Relaxed structures from a DFT study of interstitial H next to interstitial H in InP (F-43m)

They can include metastable forms, forms that only their symmetry keeps from distorting, and reference structures, such as a clean host or a free molecule. Many lattices were held, and may come from another functional. Learned potentials proposed many of the starting structures, and made any amorphous part.

A supercell with the defect (2 H, 32 In and 32 P atoms), relaxed in r2SCAN:
66
Lattice="0 0 11.8134 0 11.8135 0 -11.8135 0 0" pbc="T T T"
In -5.901 0.005 0.005
In -8.867 2.952 0.003
In -5.918 5.909 0.001
In 0.001 5.916 0.003
In -8.849 8.858 0.006
H -1.109 1.55 1.4
H -1.839 1.436 1.513
P -10.345 1.477 1.475
P -4.419 1.473 1.481
P -7.381 4.423 1.479
P -1.476 4.45 1.479
P -10.325 7.382 1.478
P -4.437 7.38 1.476
P -7.383 10.342 1.48
P -1.476 10.313 1.476
In -5.901 2.95 2.95
In -5.921 8.852 2.947
In -8.871 0.007 2.95
In -11.798 2.995 2.995
In -8.849 5.912 2.951
In -2.957 5.915 2.952
In -11.812 8.853 2.95
In -2.975 11.765 2.997
P -7.383 1.476 4.426
P -1.481 1.478 4.45
P -4.429 4.43 4.431
P -7.384 7.383 4.437
P -1.475 7.381 4.433
P -10.342 10.339 4.431
P -10.312 4.45 4.454
P -4.452 10.307 4.454
In -5.92 0.001 5.908
In -0.002 0.008 5.913
In -8.848 2.952 5.913
In -2.959 2.955 5.913
In -5.907 5.907 5.906
In -0.003 5.915 5.913
In -2.949 8.849 5.916
In -8.867 8.866 5.903
P -10.324 1.476 7.384
P -4.439 1.475 7.382
P -7.385 4.436 7.388
P -1.475 4.431 7.384
P -10.334 7.384 7.385
P -4.432 7.382 7.387
P -7.382 10.331 7.385
P -1.478 10.336 7.383
In -2.957 0.006 8.85
In -11.809 2.953 8.849
In -0.008 8.856 8.849
In -8.848 0.005 8.857
In -5.92 2.95 8.852
In -8.867 5.91 8.866
In -2.949 5.916 8.851
In -5.903 8.867 8.863
P -7.381 1.477 10.344
P -1.472 1.475 10.314
P -10.339 4.429 10.34
P -4.451 4.449 10.313
P -7.381 7.384 10.335
P -1.475 7.382 10.335
P -10.313 10.312 10.315
P -4.424 10.339 10.34
In -2.971 2.993 11.77
In -2.957 8.852 11.811
In -11.797 11.77 11.769

A supercell with the defect (2 H, 32 In and 32 P atoms), relaxed in HSE06:
66
Lattice="0 0 11.8134 0 11.8135 0 -11.8135 0 0" pbc="T T T"
In -5.9 0.005 0.006
In -8.867 2.952 0.004
In -11.812 5.916 0.004
In -5.918 5.908 0.001
In -8.848 8.858 0.006
In -2.956 8.852 -0.001
H -1.107 1.554 1.394
H -1.841 1.436 1.512
P -10.347 1.478 1.474
P -4.416 1.473 1.481
P -7.382 4.423 1.479
P -1.476 4.449 1.478
P -10.325 7.383 1.478
P -4.438 7.381 1.475
P -7.384 10.343 1.481
P -1.477 10.317 1.476
In -5.899 2.949 2.949
In -11.812 8.854 2.95
In -5.921 8.851 2.947
In -8.872 0.007 2.951
In -11.798 2.995 2.994
In -8.849 5.912 2.952
In -2.957 5.915 2.952
In -2.975 11.764 2.999
P -7.383 1.476 4.426
P -1.481 1.478 4.447
P -4.429 4.43 4.431
P -7.384 7.383 4.437
P -1.475 7.382 4.432
P -10.342 10.339 4.431
P -10.313 4.449 4.453
P -4.453 10.306 4.454
In -5.92 0 5.909
In -0.001 0.008 5.912
In -8.847 2.952 5.913
In -2.959 2.954 5.914
In -5.907 5.906 5.907
In -0.003 5.914 5.913
In -2.949 8.849 5.916
In -8.867 8.866 5.903
P -10.325 1.476 7.384
P -4.439 1.475 7.382
P -7.385 4.436 7.388
P -1.476 4.431 7.384
P -10.335 7.384 7.384
P -4.432 7.383 7.387
P -7.383 10.331 7.385
P -1.477 10.337 7.382
In -0.007 8.855 8.849
In -8.849 0.004 8.857
In -2.955 0.005 8.85
In -5.92 2.949 8.853
In -11.809 2.953 8.85
In -8.867 5.91 8.865
In -2.949 5.915 8.852
In -5.903 8.866 8.865
P -7.381 1.476 10.344
P -1.472 1.475 10.315
P -10.339 4.43 10.34
P -4.451 4.449 10.313
P -7.382 7.384 10.336
P -1.475 7.383 10.335
P -10.313 10.311 10.315
P -4.425 10.339 10.339
In -2.971 2.992 11.77
In -11.797 11.769 11.769

A supercell with the defect (2 H, 32 In and 32 P atoms), relaxed in PBEsol:
66
Lattice="0 0 11.8134 0 11.8135 0 -11.8135 0 0" pbc="T T T"
In -5.9 0.004 0.006
In -8.867 2.954 0.004
In -5.918 5.909 0.001
In 0.001 5.916 0.004
In -8.849 8.858 0.007
H -1.095 1.557 1.394
H -1.851 1.431 1.52
P -10.349 1.48 1.475
P -4.414 1.471 1.481
P -7.381 4.423 1.48
P -1.476 4.448 1.478
P -10.326 7.383 1.479
P -4.437 7.381 1.475
P -7.384 10.344 1.481
P -1.478 10.317 1.475
In -8.873 0.009 2.95
In -5.899 2.948 2.949
In -5.921 8.852 2.946
In -0.001 8.854 2.948
In -11.8 2.995 2.995
In -8.849 5.913 2.952
In -2.957 5.915 2.951
In -2.975 11.764 2.998
P -7.383 1.477 4.426
P -1.482 1.478 4.447
P -4.428 4.43 4.431
P -7.384 7.383 4.438
P -1.476 7.382 4.432
P -10.343 10.339 4.429
P -10.312 4.45 4.454
P -4.454 10.305 4.455
In -5.92 0 5.908
In -0.002 0.008 5.909
In -8.847 2.952 5.913
In -2.959 2.955 5.914
In -5.906 5.906 5.906
In -0.003 5.916 5.913
In -2.95 8.848 5.916
In -8.867 8.867 5.902
P -10.325 1.475 7.383
P -4.439 1.475 7.382
P -7.384 4.436 7.388
P -1.475 4.431 7.384
P -10.334 7.384 7.384
P -4.433 7.382 7.388
P -7.383 10.331 7.386
P -1.477 10.336 7.381
In -2.955 0.006 8.849
In -11.808 2.953 8.849
In -0.007 8.856 8.849
In -8.848 0.005 8.858
In -5.919 2.949 8.852
In -8.867 5.91 8.865
In -2.949 5.915 8.852
In -5.903 8.866 8.865
P -7.381 1.477 10.346
P -1.471 1.475 10.315
P -10.339 4.43 10.34
P -4.451 4.449 10.313
P -7.382 7.384 10.336
P -1.475 7.382 10.335
P -10.313 10.312 10.315
P -4.424 10.34 10.339
In -2.969 2.991 11.771
In -2.957 8.852 11.811
In -11.798 11.771 11.771

A supercell with the defect (2 H, 32 In and 32 P atoms), relaxed in RPBE:
66
Lattice="0 0 11.8134 0 11.8135 0 -11.8135 0 0" pbc="T T T"
In -5.899 0.005 0.006
In -8.869 2.953 0.004
In -5.92 5.909 0.001
In 0.001 5.917 0.004
In -8.845 8.857 0.008
H -1.108 1.553 1.398
H -1.842 1.434 1.517
P -10.35 1.479 1.475
P -4.411 1.47 1.48
P -7.38 4.421 1.479
P -1.476 4.449 1.478
P -10.323 7.382 1.479
P -4.438 7.381 1.475
P -7.384 10.346 1.482
P -1.477 10.315 1.475
In -8.875 0.01 2.95
In -5.896 2.946 2.946
In -2.958 5.915 2.95
In -11.811 8.854 2.948
In -5.922 8.852 2.946
In -11.797 3 3
In -8.846 5.912 2.952
In -2.979 11.757 3.003
P -7.383 1.478 4.424
P -1.483 1.478 4.447
P -4.428 4.429 4.43
P -7.383 7.383 4.438
P -1.476 7.383 4.43
P -10.342 10.339 4.43
P -10.309 4.453 4.458
P -4.459 10.302 4.461
In -5.925 0.003 5.909
In -0.002 0.009 5.909
In -8.845 2.952 5.914
In -2.96 2.955 5.914
In -5.906 5.906 5.906
In -0.006 5.917 5.912
In -2.948 8.849 5.918
In -8.868 8.867 5.902
P -10.324 1.475 7.383
P -4.44 1.475 7.382
P -7.384 4.436 7.389
P -1.475 4.43 7.384
P -10.334 7.384 7.384
P -4.432 7.382 7.388
P -7.384 10.33 7.386
P -1.476 10.337 7.382
In -2.956 0.006 8.849
In -11.808 2.953 8.849
In -0.008 8.855 8.848
In -8.848 0.006 8.857
In -5.922 2.947 8.852
In -8.868 5.91 8.865
In -2.949 5.916 8.851
In -5.902 8.867 8.864
P -7.382 1.476 10.347
P -1.471 1.474 10.315
P -10.34 4.43 10.34
P -4.454 4.451 10.31
P -7.381 7.384 10.335
P -1.475 7.382 10.336
P -10.308 10.307 10.312
P -4.424 10.339 10.339
In -2.973 2.996 11.765
In -2.957 8.852 11.812
In -11.793 11.766 11.765
